{"compound": "F at the Rh Σ3 (112)[1-10] symmetric tilt GB (fcc)", "system": "area per solute atom of 0.71 nm²", "method": "r2SCAN", "remark": "only its sign was checked against measurements", "Rice-Wang change in the work of separation per solute atom (negative if embrittling) (solute left where the cleavage finds it) [eV]": -1.64, "change in the work of separation per area (solute left where the cleavage finds it) [J/m²]": -0.37}